We ran PBEsol on a Ti substitutional on Sc (TiSc) in rock-salt ScSe (1-in-16 replacement) (remark: doubtful) and found that its net magnetic moment of the simulation cell (spin only) is 0.583 μ_B and its highest spin moment of any atom is 0.664 μ_B.
When Si substituting for O (next to 2 Mo and 2 Ni) in Ni2Mo3O8 (space group P63mc) (1 in 16) is calculated with LDA (remark: doubtful: the moment doesn't fit the electron count, so bands are partly filled on this k-mesh), the net magnetic moment of the simulation cell (spin only) is 5.741 μ_B and the highest spin moment of any atom is 1.372 μ_B.
We ran r2SCAN+rVV10 on a Ni substitutional on Ge (NiGe) in L12 Fe3Ge (1-in-8 replacement) (remark: doubtful) and found that its net magnetic moment of the simulation cell (spin only) is 60.8 μ_B.
We ran PBEsol+SOC on a P substitutional on Mg (PMg) in MgGeO3 ilmenite (1-in-8 replacement) and found that its net magnetic moment of the simulation cell (spin only) is 0.999 μ_B, its highest spin moment of any atom is 0.338 μ_B and its highest atom-resolved orbital moment mL in absolute value is 0.000 μ_B.